Computed values

At the HSE06 level, the (10-10) face of LaAg₃In₂ in P6₃/mmc (12.4 Å thin film) shows a calculated VBM–CBM gap of 0.00 eV. At the WC level, the point defect Pt_Si in TaSi₂ in P3₂12 (1 out of 18) (remark: doubtful: it includes the strain energy of another functional's geometry) shows a substitution energy E_sub of 0.72 eV. Measurements on Ru (P63/mmc) find a = 2.704, c = 4.281 Å (hcp). At the PBEsol level, hcp Ru in P63/mmc shows a cell parameter a of 2.690 Å and a cell length c of 4.251 Å. At the r2SCAN+rVV10 level, the point defect Se_Te (site 2 of 2) in RbScTe₂ in R3m (1 out of 14) (remark: doubtful: it includes the strain energy of another functional's geometry) shows a substitution energy E_sub of -0.62 eV. According to MACE-MPA-0 (machine-learned potential), MgYAgAu in I4/mmm has a volume of 21.0 Å³ per atom. According to HSE06, Sc₆PtCu₅ in Cmmm has a calculated VBM–CBM gap of 0.00 eV. At the BEEF-vdW level, a neutral Ti vacancy (site 3 of 3) in SrTi2O5 in C2 (48-atom cell, from the pure elements) (remark: doubtful: it includes the strain energy of another functional's geometry) shows an E_f of 14.19 eV. At the r2SCAN level, the (100) surface of PdZn3 in I4/mmm (7.4 Å film) shows a vacuum work function of 4.42 eV. At the PBEsol level, Fe₄Pd₃Pt₂ in Imm2 shows a DOS near E_F (about ±0.4 eV) of 0.978 states/eV per atom, a spin polarization ratio near the Fermi energy of -47.41 %, a maximum site-projected spin moment of 2.929 Bohr magnetons and an energy of mixing ΔE_mix (reference states: Fe₄Pd₅ and Fe₄Pt₅, both in space group I4/mmm) of -6.885 meV atom⁻¹. According to PBEsol+DMFT, the point defect Ge_In in Co₄InSe₈ in F-43m (1 out of 4) has a largest long-lived d-shell local moment in the paramagnetic state of 0.131 Bohr magnetons and a largest unscreened (instantaneous) d-shell local moment of 1.338 Bohr magnetons. According to r2SCAN+SOC, the neutral point defect V_Zr (site 2 of 3) in Zr₆NbC₇ in R-3m (42-atom supercell) (remark: doubtful: the cell's symmetry or starting geometry may have kept it from a lower structure) has a DOS near E_F (about ±0.4 eV) of 0.205 states/eV per atom. At the HSE12s level, TiS2I2 in C2/m shows a calculated smallest direct gap of 1.764 eV. At the r2SCAN level, RuAl₅ in I4/mcm shows a cell parameter a of 6.396 Å and a cell length c of 9.698 Å. At the r2SCAN level, Hf substituting for Ta (site 1 of 4) in Ti3Ta4SiC4 in P3m1 (1 in 16) shows a substitution energy E_sub of -0.44 eV. At the r2SCAN level, the (001) face of Ti₃Rh₂Pt₂ in C2/m (6.3 Å thin film) shows a vacuum work function of 4.48 eV. According to PBEsol, Cs₄BeP₂ in R-3m has a hole effective mass m_h* harmonically averaged over directions of 1.061 mₑ, a polycrystalline shear modulus in the Voigt-Reuss-Hill approximation of 7.33 GPa, an aggregate Young's modulus Y (VRH) of 19.01 GPa, an elastic constant C11 of 27.11 GPa, an elastic constant C12 of 12.63 GPa and an elastic constant C13 of 6.28 GPa. According to EAM (force field), CoNi₅ in P4/mmm (remark: without LO-TO splitting) has a maximum zone-center phonon frequency (no LO-TO splitting) of 326 cm⁻¹. According to HSE06, the (100) surface of Na3Tl2Br5 in C2/m (18.9 Å film) has an E_surf of 0.18 J m-2. According to HISS, the (101) face of ZrCo₂Ni₄ in I4/mmm (7.3 Å thin film) (remark: doubtful) has a vacuum work function of 4.37 eV. According to r2SCAN, the point defect Bi_S (site 2 of 4) in SrB₂S₄ in Cc (1 out of 24) (remark: doubtful: the result may have an error that comes from the set-up or the analysis) has a maximum site-projected spin moment of 0.197 Bohr magnetons. At the HSE06 level, the (010) face of Ta₂MoN₃ in Pmc2₁ (8.9 Å thin film) shows a vacuum work function of 4.84 eV. At the HSE06 level, the (11-20) face of BaInGe in P3m1 (6.8 Å thin film) shows a DOS near E_F (about ±0.2 eV) of 0.318 states/eV per atom. According to PBEsol, the (100) surface of CsRbOsO4 in I-4 (6.6 Å film) has an ionization energy of 3.67 eV. According to r2SCAN, the (001) face of RhNbO₄ in P2/c (5.1 Å thin film) has a CBM depth below vacuum of 5.25 eV.